{"compound": "α-cristobalite SiO2(101), θ(F) = 4.9 nm⁻²", "system": "etch step (*O)2SiF2 + F(g) → (*O)SiF3 + *O• (F• breaking the Si-O back bond, from the Si side; once the site has reacted with 1 HF), surface unit cell of 1.63 nm²", "method": "r²SCAN+rVV10", "zero-point energy correction to the activation barrier, relative to the adsorbed state [eV]": 0.00}